Crystal  System  Method  Remark  Infrared intensity I⊥ (per cell, field perpendicular to the surface plane) [km/mol]
otherwise unpassivated Si(001)-2×1 surface  band of the bend of SiH bonded to three Si (2 modes per cell) at the reacting site before the step H* + H* → H2(g) (at neighbouring atoms of two dimers in one row (Si-H and Ge-H)), 2.4 nm² cell  r²SCAN+rVV10  not checked against measurements; this method's intensities are noisy on Si and Ge, and weak ones by twofold or more  0.1
β-Si3N4(0001) with NH2 and NH coverages of 6.0 and 6.0 nm⁻²  band of the antisymmetric N-H stretch of hydrogen-bonded NH2 bonded to Si (one mode per cell) at the reacting site after the step N-H* + Hf(NEtMe)4 → N-Hf(NEtMe)3* + HNEtMe, 1.5 nm² cell  r²SCAN+rVV10  not checked against measurements; the product may have lower forms  18
Q³ α-cristobalite SiO2(101) surface (4.9 SiOH nm⁻²)  band of the skeletal bend at Mo bonded to three N and O (mixed with the skeletal bend at C bonded to three C and N; Mo-N stretch of N bonded to C and Mo; the higher in wavenumber of 2 such; one mode per cell) at the reacting site after the step O-H* + Mo(NtBu)2(NMe2)2 → O-Mo(NtBu)2(NMe2)* + HNMe2, 1.6 nm² cell  DFT (PBEsol)  not checked against measurements; the product may have lower forms  1.3